First-principles data

YSc2In3Se6 (C2/m), holes / r²SCAN with spin–orbit coupling (remark: The undoped crystal's own electrons and holes change the coefficient by 10 μV/K or more up to 10¹⁸ per cm³ at 600 K and up to 10¹⁹ at 900 K, and the second set's often at heavier doping and lower temperature too. Those values hang on the gap, and on giving electrons and holes the same relaxation time. r2SCAN usually makes a gap too narrow) / Seebeck coefficient at 300 K and a carrier concentration of 1e+18 cm⁻³ 317 μV K⁻¹ / Seebeck coefficient at 300 K and a carrier concentration of 1e+19 cm⁻³ 139 μV K⁻¹ / Seebeck coefficient at 300 K and a carrier concentration of 1e+20 cm⁻³ 39 μV K⁻¹
hexagonal ZrP (P63/mmc) / r²SCAN / phonon energy ħω below which 50% of the resistivity ρ(77 K) arises 19 meV